Computed values

Q: What does PBEsol give for CoFeB2 in Imm2, no. 44 (lattice fixed to that of FeRuB2)?
A: The N(E) within ~0.2 eV of E_F is 0.698 states/eV per atom, the average Fermi velocity is 2.187 10⁵ m/s, the spin polarization near E_F is 2.05 % and the largest single-site spin moment (m_max) is 0.268 μ_B.

Task: estimate the HSE06 result for Zn5CaP4 in P-3m1, no. 164 (remark: doubtful).
Answer: calculated E_g (direct) 1.420 eV

Task: estimate the r²SCAN result for BeHgGeTe4 in I-4 (remark: without LO-TO splitting).
Answer: highest optical phonon frequency at Γ 437 cm-1

Task: estimate the HSE06 result for wurtzite gallium(III) nitride in P6_3mc, no. 186 (+1% isotropic strain within the (10-10) plane).
Answer: softest optical mode frequency at q = 0 (negative if unstable) 145.7 cm-1

Task: estimate the PBEsol result for AgGdO in P4/nmm, no. 129.
Answer: N(E) within ~0.2 eV of E_F 0.150 states/eV per atom, spin polarization near E_F -15.94 %, G_H 30.01 GPa, Hill-averaged Young's modulus 79.36 GPa, C11 128.5 GPa and C12 63.21 GPa

Task: estimate the PET-OMat-S (machine-learned potential) result for Zn3AgY3Si2 in P-62m, no. 189.
Answer: C44 67.96 GPa, Voigt-Reuss-Hill Poisson ratio ν_VRH 0.246, longitudinal acoustic velocity (polycrystalline average) 5.027 km s⁻¹, S-wave velocity of the polycrystalline material 2.919 km s⁻¹ and elastic Debye temperature θ_D 356.9 K

Task: estimate the HSE06 result for BiAlO4 in Cmmm, no. 65 (remark: doubtful: it includes the strain energy of another functional's geometry).
Answer: E_f -1.69 eV/atom

Q: What does PET-OMAD-S+D3(BJ) (machine-learned potential) give for BaSeBr in Immm (remark: without LO-TO splitting)?
A: The highest optical phonon frequency at Γ is 268 cm-1.